When P on O's site in rutile GeO2 (P42/mnm) is calculated with DD-RSH-CAM, the r_min(P–O), charge state q = +7 is 1.52 Å and the off-centre displacement of the P atom at charge +7 is 1.68 Å.